DFT results

1. α-cristobalite SiO2(101) with 4.9 single silanols per nm², reaction Al-O-H* + Sn(NMe2)4 → Al-O-Sn(NMe2)3* + HNMe2 (next cycle's ligand exchange; following O-H* + AlMe3 → O-AlMe2* + CH4 and then O-AlMe2* + H2O → O-AlMe(OH)* + CH4 and then O-AlMe(OH)* + H2O → O-Al(OH)2* + CH4; the grafted Al is bonded to one O and one OH of the surface), 1.63 nm² cell: transition-state theory on HSE06-D3(BJ)//r2SCAN+rVV10 with a ωB97M-V cluster correction (remark: r2SCAN+rVV10 missed its lab check on barriers; a barrierless path may exist; a lower path may exist; the products lie above the transition state; the starting surface has a lower form) log_10 k(100 °C) for barrier crossing by the adsorbed reactant (k in s⁻¹) 8.9, log_10 k(200 °C) for barrier crossing by the adsorbed reactant (k in s⁻¹) 9.7, log_10 k(300 °C) for barrier crossing by the adsorbed reactant (k in s⁻¹) 10.3, log_10 k(400 °C) for barrier crossing by the adsorbed reactant (k in s⁻¹) 10.6